According to DFT-PBE, B1 barium monosulfide has a net magnetic moment of 0.00 μB per atom.
At the DFT-r2SCAN level, La₅Si₃ (I4/mcm) shows a formation energy of -0.67 eV per atom.
At the DFT-PBE level, FeNiGe (Pnma) shows a volume of 12.3 Å³ per atom.
At the DFT-r2SCAN level, EuIr2 (P63/mmc) shows a volume of 18.4 Å³ per atom.
At the DFT-r2SCAN level, ilmenite-type CuVO3 (R-3) shows a calculated least direct gap of 0.75 eV.
According to DFT-r2SCAN, NaCuS (Cmcm) has a volume of 19.4 Å³ per atom.
At the DFT-r2SCAN level, Na₂AuTl (Pnma) shows a net magnetic moment of 0.00 μB per atom.
At the DFT-HSE06 level, KHgF₃ (R3̄c) shows a calculated band gap of 2.73 eV.
According to DFT-r2SCAN, hafnium diarsenide (Pnma) has a bulk modulus of 122 GPa.
According to DFT-r2SCAN, Rb₂NaBa₂BiI₄ (P2/m) has a density of 4.07 g/cm³ and a cohesive energy of 2.99 eV/atom.
At the DFT-r2SCAN level, LiFeMoO₄Cl (P2₁/m) shows a largest atomic moment of 3.32 μB, a magnetisation of 0.00 T and a lead of parallel spins over the best other order of -37 meV per magnetic atom.
At the r2SCAN+D4 level, PaXeF₉ (P1) shows a density of 5.31 g/cm³.
According to DFT-r2SCAN, BaCoF₄ (Cmc2₁) has a net magnetic moment of 0.00 μB per atom.
At the r2SCAN+U level, HeCoF₃ (I4/mcm) shows a density of 3.57 g/cm³ and an energy above competing phases of 24 meV/atom.
At the r2SCAN+U level, VTcF₇ (P4/m) shows a calculated least direct gap of 1.18 eV.
At the r2SCAN+U+rVV10 level, Fr₂MnF₅ (C2) (remark: the magnetic order is undecided) shows a net magnetic moment of 0.50 μB per atom.